Sn3Pb3S2Se4 (C2) by WC (remark: doubtful: it includes the strain energy of another functional's geometry) => E_mix (ref. Pb3SSe2 and Sn3SSe2, both Immm) 1.713 meV per atom